Task: estimate the r2SCAN+rVV10 result for the Bi_S + S_Bi antisite pair in BiS₂ in C2/m (charge: 0) (remark: ends as another defect, in which an exchanged atom lies far from the site that it was given).
Answer: antisite pair formation energy (nearby sites) 2.34 eV

Task: estimate the r²SCAN result for neutral V_Ga in GaNb₄S₈ in F4̄3m (Ga-rich).
Answer: defect formation enthalpy ΔHf 1.89 eV

Task: estimate the r2SCAN with HSE06 band edges result for Al on Hf's site in HfSnO4 in Cmmm (remark: further charges may be stable).
Answer: number of unpaired electrons per defect of charge 0 1 and number of unpaired electrons per defect of charge -1 0.00

Task: estimate the r²SCAN result for the (010) surface of Y3MgAgAu2Ga2 in Amm2 (ending in half a plane of YMgAg over Ga).
Answer: outward shift δz of outer Mg atoms with respect to mid-slab 0.03 Å, outward shift δz of outer Ag atoms with respect to mid-slab -0.31 Å and outward shift δz of outer Y atoms with respect to mid-slab -0.36 Å

Q: What does r2SCAN with HSE06 band edges give for O on Sb's site in half-Heusler YPdSb in F-43m (in the growth that favours it most)?
A: The formation energy in the +1 charge state with the Fermi level at the valence band maximum is 4.27 eV, the formation energy in the 0 charge state with the Fermi level at the valence band maximum is 4.09 eV and the formation energy in the -1 charge state with the Fermi level at the valence band maximum is 4.31 eV.

Task: estimate the HSE result for the (110) face of enargite-type Cu₃PSe₄ (outermost layer CuSe, subsurface CuSe and Cu, from the bulk band edges).
Answer: ionization potential 5.13 eV

Q: What does r²SCAN give for a dilute P solute in Ti2Ge3Si in Pmma (remark: it replaces Si)?
A: The solution energy referenced to the solute chemical potential at saturation is 1.07 eV and the solute misfit volume is 0.6 Å³ per solute atom.

Task: estimate the HSE result for the (011) face of C₂₄H₃₂CuN₄O₆ in P1̄ (outermost layer H (out of 3 H), subsurface 2 H (out of 3 H) and 2 H, from the bulk band edges).
Answer: conduction band minimum below the vacuum level 2.09 eV